[PBEsol on rescaled r²SCAN geometries] TiSi2 in Fddd, free-standing 3.09 nm thick (010) film, with a the shortest axis and c the longest, 45 atomic layers, both faces Si-terminated and cut 0.72 Å above the next Ti layer, 300 K, current along [10-1] (remark: not checked against measurements): ballistic conductance per width = 18.7 G₀/nm, ballistic conductance per cross-sectional area = 0.471 ×10¹⁵ S/m², ratio to the bulk's ballistic conductance per area = 0.805, ratio to the bulk's conductivity (at the same constant relaxation time) = 0.607